Simulation summary

According to DFT-r2SCAN, Ce2LiHO3 in Immm has a density of 6.68 g/cm³, a formation energy ΔEcp relative to the most competing phases of 2 meV per atom and an atomization energy per atom of 5.65 eV atom⁻¹.
At the DFT-r2SCAN level, Th2SiP6O21 in P-1 (spin-unpolarized) shows a density of 3.93 g/cm³ and an atomization energy per atom of 6.00 eV atom⁻¹.
According to DFT-PBEsol, Sn2Al3Zn3Li12 in Imm2 has a density of 3.17 g/cm³ and a total density of states (TDOS) at EF of 0.24 per eV per atom.
According to DFT-r2SCAN, AuLi2PS4 in C2 has a density of 3.69 g/cm³, a formation energy ΔEcp relative to the most competing phases of 87 meV per atom and an atomization energy per atom of 3.44 eV atom⁻¹.